AM05 predicts that WAlS4 (No. 65) has a density of states within about 0.4 eV of the Fermi level of 0.540 states/eV per atom.

LAK gives La2W4PbSiGe2C2 (No. 107) a density of states within about 0.4 eV of the Fermi level of 0.397 states/eV per atom.

HSE06 predicts that AuCu3-type LaPb3 has a density of states within about 0.4 eV of the Fermi level of 0.555 states/eV per atom.

PBEsol gives Ta2VC3 (No. 129) a density of states within about 0.4 eV of the Fermi level of 0.424 states/eV per atom, a shear modulus (Hill average) of 218.8 GPa, a Young's modulus (Hill average) of 537.0 GPa, an elastic constant C11 of 628.1 GPa, an elastic constant C12 of 248.4 GPa and an elastic constant C13 of 133.2 GPa.

r²SCAN predicts that BaCaAg2Bi2 (No. 12) has a density of states within about 0.4 eV of the Fermi level of 0.074 states/eV per atom.

LDA predicts that Ta3Se2 (No. 139) has a density of states within about 0.4 eV of the Fermi level of 0.549 states/eV per atom.

LDA gives VMoGe4 (No. 12) a density of states within about 0.4 eV of the Fermi level of 0.394 states/eV per atom.

rMS-RPBEl predicts that ZrV5C6 (No. 123) has a density of states within about 0.4 eV of the Fermi level of 0.540 states/eV per atom.

r²SCAN gives CdPb3S4 (No. 221) a density of states within about 0.4 eV of the Fermi level of 0.087 states/eV per atom and a highest zone-centre vibration of the computed cell of 136.9 cm⁻¹.

LDA gives Cs4AsI (No. 166) a density of states within about 0.4 eV of the Fermi level of 0.670 states/eV per atom.

BEEF-vdW gives Y2Zn2NiPtGe4 (C222) a density of states within about 0.4 eV of the Fermi level of 0.255 states/eV per atom and an energy of mixing from YZnNiGe2 and YZnPtGe2 in the I-4m2 structure of -4.702 meV/atom.

BLYP gives CaPtIn2 (No. 63) a density of states within about 0.4 eV of the Fermi level of 0.415 states/eV per atom.

PBEsol predicts that TiNbC (No. 109) has a density of states within about 0.4 eV of the Fermi level of 0.693 states/eV per atom, a shear modulus (Hill average) of 42.86 GPa, a Young's modulus (Hill average) of 119.5 GPa, an elastic constant C11 of 296.7 GPa, an elastic constant C12 of 89.69 GPa and an elastic constant C13 of 181.8 GPa.

vdW-DF-cx predicts that Hf2Zr2Se3S2Te3 (No. 6) has a density of states within about 0.4 eV of the Fermi level of 0.201 states/eV per atom.

LDA (VWN) gives LuSc4 (No. 139) a density of states within about 0.4 eV of the Fermi level of 1.718 states/eV per atom.

PBEsol predicts that Co2NiMgC (No. 123) has a density of states within about 0.4 eV of the Fermi level of 0.814 states/eV per atom, a highest zone-centre vibration of the computed cell of 775.4 cm⁻¹ and an energy of mixing from Co3MgC and Ni3MgC in the Pm-3m structure of -10.02 meV/atom.